Calculations on Ti5Te (Cmmm) with SG4 yield a lowest optical phonon frequency at Γ (imaginary shown as negative) of 131.8 cm-1.

With SevenNet-0 (machine-learned potential), we obtain for Zr$_{4}$Ag$_{3}$AuZn$_{4}$ (Imm2) an average volume per atom of 19 Å^3/atom.